First-principles data

compound & symmetry & case & theory & remark & result \\
\hline
LaCdAsO & #129 & temperature: 300, bands: hse06, carriers: holes, doping: 19 & perturbation theory (r2SCAN) & - & electronic contribution to the dielectric constant as entered in AMSET 9.1 \\
NaPrO$_2$ & #141 & - & PBEsol, with the gap widened to HSE06's & 4f levels left out & ion-clamped dielectric constant (E$_g$ increased to the HSE06 value) 3.5; total (electronic + ionic) dielectric constant with the gap shifted to that of HSE06 20.4 \\
CaCuGa$_4$ & #63 & - & revTPSS & - & net spin moment 0.00 Bohr magnetons per atom \\
AgGaGeO$_4$ & #161 & - & DFT-r2SCAN & - & high-frequency relative permittivity 2.60; lowest optical phonon frequency at Γ 30 cm-1; top of the phonon spectrum at Γ with the LO–TO correction applied 925 cm-1; mean wavenumber of the polar vibrational modes 153 cm-1 \\
rock-salt terbium monosulfide & - & - & r2SCAN, with independent particles & - & film extinction coefficient at 365 nm 0.48; Re(ñ) of the film at 365 nm 1.16 \\
tetrasulphur dinitride & #102 & - & DFT-r2SCAN & - & V/N 21.1 Å3/atom \\
π-phase Mg$_3$FeAl$_9$Si$_5$ & - & - & DFT-r2SCAN & - & net spin moment 0.00 Bohr magnetons per atom \\
lanthanum yttriate & #161 & - & DFT-r2SCAN & - & ρ 5.82 g cm⁻³; decomposition energy (negative if stable) 30 meV per atom; E$_{coh}$ per atom 7.06 eV per atom \\
2H-stannic sulfide & - & - & full matrix elements in PBEsol, on HSE06's bands & - & hole mobility μ$_h$ (full matrix elements) 18 cm²/(V s) \\
ScAg$_3$ & #59 & - & DFT-r2SCAN & - & net spin moment 0.00 Bohr magnetons per atom \\
CaPtP & Pmc21 & (102) surface & r2SCAN+rVV10 & - & γ$_{surf}$ 1.29 J/m² \\
AgI$_4$ & #1 & - & r2SCAN+rVV10 & - & V/N 38.6 Å3/atom \\
zinc gallium oxide spinel(110) & - & - & DFT-r2SCAN & - & γ$_{surf}$ 1.74 J/m² \\
CuNbTe2 & P21/m & - & DFT-r2SCAN & - & spin polarization P of the electric current (P < 0 for minority spin) 0.00 % \\
KIn$_5$S$_8$ & #12 & - & r2SCAN+rVV10 & - & ρ 4.40 g cm⁻³; decomposition energy (negative if stable) -6 meV per atom; E$_{coh}$ per atom 3.66 eV per atom \\
Hf$_2$Se$_3$ & #9 & - & DFT-r2SCAN & - & ρ 8.77 g cm⁻³; decomposition energy (negative if stable) 16 meV per atom; E$_{coh}$ per atom 5.55 eV per atom; electronic density of states at the Fermi level N(E$_F$) 0.44 per eV per atom \\